LDA gives wurtzite GaN with Mg on 25% of the cation sites and Hf on 25% of the cation sites (stress-free, one quasi-random Ga24Mg12Hf12N48 cell, single domain) (remark: not checked against measurements) a piezoelectric modulus e33 of 2.68 C/m², a piezoelectric modulus e31 of -0.53 C/m², a piezoelectric modulus e15 of -0.28 C/m² and a piezoelectric modulus e31,f of a laterally clamped film of -2.43 C/m². PBEsol gives randomly placed Si atoms on Ti sites in Ti (P63/mmc) (6.2 per 100 lattice sites) a density ρ of 4.74 g/cm3 and a relative volume difference from the pristine crystal with the same number of sites (uncertain by 0.5 percentage points or more) of -2.3 %. rev-vdW-DF2 predicts that SiHF* → SiF* + H* on Co/Si-terminated CoSi(100) has a length of the breaking Si-H bond in the transition state of 2.43 Å, a transition-state imaginary-mode wavenumber with immobile slab atoms, sign dropped of 358 cm⁻¹, a net Bader charge of the adsorbate at the transition state of 0.15 e and a ZPE(TS) − ZPE(reactant state) of -0.05 eV. r2SCAN+rVV10 gives the band of the antisymmetric Mo-F stretch of F bonded to Mo (mixed with the bend of OH bonded to two Al; 2 modes per cell) at the reacting site before the step O-H* + O-MoF5* → (O)2MoF4* + HF (earlier: MoF6 binds at O-H and loses F as HF) on α-Al2O3(0001) (hydroxylated, bridging OH: 15.3 nm⁻²) (1.4 nm² cell) (remark: such values missed their lab check in r2SCAN+rVV10; less sure, as it couples to atoms that were held) a harmonic wavenumber of the lowest mode in the band of 611 cm⁻¹ and an ω_harm (highest mode of the band) of 619 cm⁻¹. transition-state theory with Eckart tunneling on CCSD(T)//ωB97X-D3(BJ) gives the gas-phase abstraction BCl3 + CH3 → BCl2 + CH3Cl (remark: this method's rates of abstraction were about tenfold off measurements) a log10(k∞/cm³ molecule⁻¹ s⁻¹) at 100 °C of -34.2, a log10(k∞/cm³ molecule⁻¹ s⁻¹) at 200 °C of -29.6, a log10(k∞/cm³ molecule⁻¹ s⁻¹) at 300 °C of -26.6 and a log10(k∞/cm³ molecule⁻¹ s⁻¹) at 400 °C of -24.5. r2SCAN+rVV10 predicts that a MoS2/WS2/MoS2 trilayer with AbA BaB AbA stacking (sites lettered from the bottom, anions in capitals, strained to a common lattice) (remark: not checked against measurements) has a van der Waals gap between the facing atomic planes of layers 1 and 2 from the bottom of 3.124 Å and a van der Waals gap between the facing atomic planes of layers 2 and 3 from the bottom of 3.124 Å. optB86b-vdW gives a parallel heterobilayer of SnS2 on ZrS2 with AbC BcA stacking (sites lettered from the bottom, anions in capitals, strained to a common lattice) (remark: not checked against measurements) a VBM energy with the top-side vacuum level set to zero of -6.631 eV and a conduction-band minimum (CBM) measured from the upper-surface vacuum level of -5.589 eV. r2SCAN + T-matrix and Boltzmann transport predicts that Sr on Ga's site in zinc-blende GaAs (F-43m) (charge -1, Sr relaxed off the site, no free-carrier scattering, 1e20 defects/cm³) (remark: this method missed its lab check on dopants that give free carriers; the defect's scattering is probably a little low; rough, as an atom is too loosely held to be harmonic) has an average defect scattering rate of 0.5 THz phonons from the force-constant difference alone of 0.38 ns⁻¹, an average defect scattering rate of 1 THz phonons from the force-constant difference alone of 130 ns⁻¹, an average defect scattering rate of 1.5 THz phonons from the force-constant difference alone of 100 ns⁻¹, an average defect scattering rate of 2 THz phonons from the force-constant difference alone of 95 ns⁻¹, an average defect scattering rate of 3 THz phonons from the force-constant difference alone of 62 ns⁻¹ and an average defect scattering rate of 4 THz phonons from the force-constant difference alone of 28 ns⁻¹. ωB97M-V//PBE0-D3(BJ) gives gaseous Mo(NMe2)5 a ground-state spin multiplicity (2S+1) of 2. r2SCAN+rVV10 predicts that a slab model of the orthorhombic Pca21 ZrO2 (001) surface (free-standing, 3 cation layers) (polar axis c, with 1 × (OH⁻ added on the positive face and H⁺ added on the negative face) per 27 Å² cell) (remark: not checked against measurements) has a mean bond distance from O to its 2 nearest-neighbor cations at the surface the polarization points away from of 2.01 Å, an avg. O Bader charge (bound to 2 cations, negative polar face) of -1.24 e, a mean bond distance from O to its 3 nearest-neighbor cations at the surface the polarization points away from of 2.17 Å, an avg. O Bader charge (bound to 3 cations, negative polar face) of -1.35 e, a mean bond distance from O to its 4 nearest-neighbor cations at the surface the polarization points away from of 2.16 Å and an avg. O Bader charge (bound to 4 cations, negative polar face) of -1.33 e. B3LYP-D4/C-PCM predicts that Si–O bond cleavage in SiF3-OAs(OH)2 (a cluster model of As-doped oxide) by aqueous HF (3 further explicit waters, etchant at 1 mol/L, associative path) (remark: this method missed its lab check) has a G(top) − G(bottom) at 25 °C for the two points that set the ωB97M-V barrier of 30.4 kJ mol⁻¹. r2SCAN with HSE06 band edges + a polaron self-interaction correction gives a Cd substitutional on Hf in ferroelectric orthorhombic hafnia (remark: a charge may not be stable; the host's gap may be too narrow; the carriers probably lie mostly on the host's atoms) a trap level Et − Ev (-1/-2) of 1.16 eV and a trap depth Ec − Et (-1/-2) of 4.93 eV. r2SCAN+rVV10 gives Mg adatom on a free-standing GaS monolayer containing a single top-layer S vacancy (remark: this method missed its lab check) an ETS − E_free atom for penetration through the sheet of 0.10 eV, an energy relative to bulk Mg at the transition state for passing through of 1.91 eV and a saddle-point energy for permeation through the sheet, relative to an adatom on the pristine sheet of 0.23 eV. B2GP-PLYP-D3(BJ)//ωB97X-D3(BJ) predicts that the gas-phase dissociative electron attachment e⁻ + GeMe3(OPh) → GeMe3⁻ + OPh (remark: not checked against measurements; spin-contaminated) has an Eth (thermochemical, 0 K) of 2.45 eV. optB88-vdW//r2SCAN+rVV10 gives an inhibitor layer of ethanol (bound by EtOH + OH* → C2H5O* + H2O) on amorphous WO3 slab with a surface OH density of 4.1 per nm², modeling the native oxide on tungsten (1.46 nm² cell) (remark: r2SCAN+rVV10 missed its lab check on layers' densities and losses; another form might fill its gaps; one patch of a glass that a learned potential made; this layer may not form) a ΔE per molecule added, θ = 2.7 → 3.4 nm⁻² of -0.05 eV and a ΔE per molecule added, θ = 3.4 → 4.1 nm⁻² of 0.12 eV. r2SCAN + harmonic transition-state theory gives a regular Si-Si bond near the interface of SiO2 on Si0.75Ge0.25(001) strained to Si (1.6 Å into the Si0.75Ge0.25 from interface 1, total charge 0, reaction: Si-Si + HCl → Si-Cl + H-Si) (remark: one path at one site in one model; more than one step, with one saddle converged; only H's modes are counted; no tunnelling; not checked against measurements) a H/D KIE for the forward step at 125 °C of 2.7, a H/D KIE for the forward step at 400 °C of 2.0, a deuterium kinetic isotope effect (kH/kD) for the backward reaction at 125 °C of 2.4 and a deuterium kinetic isotope effect (kH/kD) for the backward reaction at 400 °C of 1.8. ωB97M-V without VV10//ωB97X-D3(BJ) predicts that gaseous GeBr2I (name: dibromoiodogermyl radical) has a total dipole moment of 0.98 D. HSE06 predicts that a W substitutional on Zn in zinc-blende ZnTe has an emission linewidth at 300 K for electron capture by the +1 charge state of 0.25 eV. r2SCAN-D4//PBE0-D3(BJ) gives the gas-phase reaction Mg(iPr)Cl → MgCl + iPr (remark: not checked against measurements) a bond strength as the dissociation enthalpy at T = 298 K of 181.1 kJ mol⁻¹. r2SCAN on r2SCAN+rVV10 geometries predicts that reacted HCOOH (turned into C2H5O2 (with CH3 from the slab, on Si)) on α-cristobalite SiO2(101) with 2.4 OSiMe3 and 2.4 OH per nm² (coverage 0.61 per nm²) (remark: one of several forms of this termination; other products may be lower) has a ΔE_vac relative to the adsorbate-free surface of 0.06 eV. HSE06-D3(BJ) on r2SCAN+rVV10 geometries gives an antiparallel bilayer of GaS on H-MoTe2 in AbA AccA stacking (sites lettered from the bottom, anions in capitals, strained to a common lattice) (remark: not checked against measurements) a ΔV (top vacuum − bottom vacuum) of 28.6 mV. r2SCAN+rVV10 with spin–orbit coupling gives a double sulfur vacancy on neighbouring sites of one atomic plane in unsupported monolayer GaS (remark: such values missed their lab check) a trap level Et − Ev (0/-1) of 1.67 eV, a trap depth Ec − Et (0/-1) of 1.13 eV, a CTL (0/-1) w.r.t. vacuum of -4.82 eV, a trap level Et − Ev (-1/-2) of 2.72 eV, a trap depth Ec − Et (-1/-2) of 0.09 eV and a CTL (-1/-2) w.r.t. vacuum of -3.77 eV. scalar-relativistic MP2 gives an isolated pair of neutral Na and Kr atoms (lowest electronic state found, relative to the separate atoms) (remark: not checked against measurements) an interatomic potential at 1.1 Å of 53.71 eV, an interatomic potential at 1.2 Å of 38.72 eV, an interatomic potential at 1.3 Å of 27.99 eV, an interatomic potential at 1.4 Å of 20.06 eV, an interatomic potential at 1.5 Å of 14.24 eV and an interatomic potential at 1.6 Å of 10.03 eV. r2SCAN+rVV10 predicts that the removal of one surface atom as Al(g) on Al(100) + 6.3 O/nm² (adsorbed on the bare surface) (1.27 nm² cell) (remark: not checked against measurements; a rebuilt layer, which a real surface needn't reach; an upper bound) has a lowest removal energy found among the sites, with any ligands supplied by the surface of 4.24 eV.